DFT results

compound  space group  case  theory  remark  result
SiC  F-43m  W on Si's site at the C core of the Lomer edge dislocation, Burgers vector 1/2⟨110⟩, line along ⟨110⟩, glide plane (001), core structure: 5/7 ring, one defect per 12.3 Å of line  HSE06 on r2SCAN geometries  the same calculation in r2SCAN missed its lab check in Si; may be much too strong, as the cell's other dislocations add to the shear; the crystal between the cell's cores is strongly sheared  Eb to the dislocation (q = +1, Eb > 0 attractive) 1.14 eV; Eb to the dislocation (q = +2, Eb > 0 attractive) 0.83 eV; Eb to the dislocation (q = 0, Eb > 0 attractive) 1.70 eV
cubic Si  Fd3̄m  Ca_i at the interstitial-type Frank partial, Burgers vector 1/3⟨111⟩, line along ⟨110⟩, fault plane (111), core structure: 5/7 ring, with every atom fourfold, one defect per 15.4 Å of line  dielectric-dependent r2SCAN hybrid on r2SCAN geometries  the same calculation in r2SCAN missed its lab check  Eb to the dislocation (q = +2, Eb > 0 attractive) 1.94 eV